SOGGA gives VIrCoSn in F-43m a net spin moment of 0.7 μB/atom. MS2 gives Sr2HFBr2 in P-4m2 (on the lattice of Ba2HFBr2) a theoretical minimum direct band gap of 4.689 eV. WC gives Pd₆Ag₂B in #225 a theoretical band gap of 0.0 eV. DFT-r2SCAN predicts that RbKAg2Te2 in P-3m1 has a formation enthalpy of -0.8 eV/atom. DFT-PBEsol predicts that Ga2AlN2P in P3m1 (at 5 GPa) has a density of states within about 0.2 eV of the Fermi energy of 0.105 states/eV per atom. PET-OMat-S (machine-learned potential) gives CdHg₂Zn₂Se₅ in #160 a formation enthalpy of -0.5 eV/atom. r2SCAN+D4 gives InSH in #6 (-1% uniaxial strain along [001]) a m_e* of 0.33 m_0. DFT-r2SCAN gives Mg₃SnSe₂Te₂ in #160 (+2.4% biaxial strain in the (11-20) plane, other dimensions held) a ⟨d_NN⟩ of 2.890 Å, a distance from tellurium to the closest atom in its first coordination shell of 2.931 Å and a longest center-to-vertex distance in the Te coordination polyhedron of 3.146 Å. DFT-r2SCAN predicts that X2-Y₂SiO₅ (+1.5% biaxial strain in the (010) plane, other dimensions held) has a ⟨d_NN⟩ of 1.857 Å, a distance from silicon to the closest atom in its first coordination shell of 1.626 Å and a longest center-to-vertex distance in the Si coordination polyhedron of 1.651 Å. DFT-r2SCAN gives VCu in #123 (remark: doubtful) a ⟨d_NN⟩ of 2.492 Å and a lattice parameter c of 3.963 Å. DFT-HSE06 gives MgCo₃V₄O₁₂ in #204 (remark: doubtful: the run may have ended in a false, metastable or unconverged electronic or spin state) a net spin moment of 0.4 μB/atom. SevenNet-0 (machine-learned potential) gives Ca₅Au₄Ga in #123 an elastic constant C44 of 18.18 GPa, a Poisson's ratio (Voigt–Reuss–Hill average) of 0.341, a longitudinal wave speed c_L in a polycrystal of 3.096 km s⁻¹, a shear sound speed (polycrystalline) of 1.521 km s⁻¹ and an elastic Debye temperature θ_D of 175.1 K. MACE-MPA-0 (machine-learned potential) predicts that TaW₂Ti₄Cr₂ in #12 has a G_Hill of 52.91 GPa, a VRH Young's modulus of 143.3 GPa, a Poisson's ratio (Voigt–Reuss–Hill average) of 0.354, a longitudinal wave speed c_L in a polycrystal of 4.827 km s⁻¹, a shear sound speed (polycrystalline) of 2.294 km s⁻¹ and an elastic Debye temperature θ_D of 308.2 K. DFT-r2SCAN gives Mg₇MnO₈ in #123 a largest local magnetic moment (spin contribution) of 4.500 Bohr magnetons and a median of the optical transition energies of 11.92 eV. N12 gives TiSnTaS₆ in #156 (-0.5% uniaxial strain along [11-20]) a density of states within about 0.2 eV of the Fermi energy of 0.315 states/eV per atom. DFT-PBEsol gives Ba₂CaAs₂ in #36 a theoretical band gap of 0.8 eV.